| compound | symmetry | case | method | result |
|---|---|---|---|---|
| Cd5 Mg1 S6 | C222 | - | DFT-r2SCAN | atomic volume 24.9 Å³ per atom |
| AlGa | R-3m | -1% biaxial strain in the (0001) plane | DFT-r2SCAN | lattice parameter a 2.901 Å; longest Ga bond length in the first coordination shell 2.901 Å |